DFT results

Crystal; Symmetry; Method; Heat of formation [eV/atom]
Ba3I2F4; No. 139; DFT-r2SCAN; -3.52